DFT results

formula & symmetry & system & theory & result \\
\hline
matlockite-type PbFBr & - & - & PBEsol & static dielectric constant κ 40 \\
HfPdAl & F-43m & on the lattice of HfAuAl & optB88-vdW & softest optical mode frequency at q = 0 (negative if unstable) 152.7 cm^-1 \\